Computed values

1. monoclinic Hf1 O8 Ti2 V1 (No. 8): WC (remark: doubtful: it includes the strain energy of another functional's geometry) excess enthalpy over a mechanical mixture of Cm Ti3VO8 and Cm Hf3VO8 18.88 meV atom⁻¹